[LAK on r2SCAN geometries] amorphous oxide of Ga and Zn in the atomic ratio 5:1, O atom (bonded to 3 Ga at 1.85 to 1.99 Å), defect-free, quenched sample 2 (remark: such values missed their lab check; a learned potential made the glass): C_Q(¹⁷O) = 4.79 MHz